With PBEsol ΔSCF on r2SCAN+rVV10 geometries, we obtain for a surface Ru atom (bonded to 9 Ru, and to Cl and Al of the adsorbate; level with the adsorbate-free surface's top heavy atom) beside reacted AlCl3 (split into AlCl2 (on Ru) and Cl (on Ru)) on Ru(0001) (clean surface) (coverage 0.99 × 10¹⁴ cm⁻²) (remark: its lab check passed, but had no case like this; other products may be lower) a core-level Ru 3d5/2 binding energy (from the Fermi level, calibrated to one measured line) of 279.82 eV and a core-level Ru 3d5/2 binding-energy shift (relative to the substrate's own line) of -0.17 eV. With RPBE ΔSCF on r2SCAN+rVV10 geometries, we obtain for a surface Ru atom (bonded to H, 6 Al and 4 Ru, and to C of the adsorbate; 0.1 Å above the adsorbate-free surface's top heavy atom; one of 2 alike) beside intact adsorbed MgCp2 on clean (110)-oriented RuAl surface (coverage 1.00 × 10¹⁴ cm⁻²) (remark: its lab check passed, but had no case like this; partly dissociated, with a bond stretched by over 18%; its calibration, in a metal, may not carry over; at best metastable, as a reacted form is lower) a core-level Ru 3d5/2 binding energy (from the Fermi level, calibrated to one measured line) of 278.73 eV. Calculations on a Ru atom (bonded to 7 C, and to 3 Mo of the surface) of intact adsorbed (benzene)(1,3-cyclohexadiene)ruthenium on Mo(110) (clean surface) (coverage 0.89 × 10¹⁴ cm⁻²) with PBEsol ΔSCF on r2SCAN+rVV10 geometries (remark: its lab check passed, but had no case like this; partly dissociated, with a bond stretched by over 18%; its calibration, in a metal, may not carry over; less sure for a transition metal in a compound) yield a core-level Ru 3d5/2 binding energy (from the Fermi level, calibrated to one measured line) of 280.23 eV.